Simulation summary

tetragonal Cd2SO [No. 115] | hybrid DFT (HSE06) | calculated electronic band gap 1.0 eV
cubic Li-Mg-Ag compound LiMg2Ag (1 1 0) [No. 225], film thickness 4.7 Å | WC | calculated electronic band gap 0.0 eV
monoclinic Zn6Cd2S6TeSe [No. 6] | BLYP+D3 | calculated electronic band gap 0.6 eV
trigonal Sn2Si3Ge3C2 [No. 156] | AM05 | calculated electronic band gap 0.0 eV